1. 2H-WSe2 (P63/mmc) with a substitutional Si_Se density of 6.7×10²⁰ cm⁻³ (2.08% of the Se sublattice), bulk layered host at its undoped r2SCAN+rVV10 lattice constants, regularly spaced neutral dopants, without spin-orbit effects: HSE06 on r2SCAN+rVV10 geometries (remark: not checked against measurements) energy of the conduction-band valley at fractional position 0.25 along the K→H line relative to the conduction-band minimum, undoped host 0.256 eV, doping-induced change in the energy of the conduction valley at 0.25 of the way along K→H relative to the CBM -0.026 eV, valence-band maximum minus the K valence-valley energy, undoped host 0.190 eV, doping-induced change in the depth of the K valence valley below the VBM -0.117 eV
2. 2H-WS2 (P63/mmc) with Os on 4.17% of the W sites (7.7×10²⁰ cm⁻³), bulk layered crystal, periodic array of neutral dopants, at the undoped r2SCAN+rVV10 lattice, site symmetry mm2, no spin-orbit coupling: r2SCAN on r2SCAN+rVV10 geometries (remark: not checked against measurements) energy of the conduction-band valley at fractional position 0.25 along the K→H line relative to the conduction-band minimum, undoped host 0.168 eV, doping-induced change in the energy of the conduction valley at 0.25 of the way along K→H relative to the CBM 0.033 eV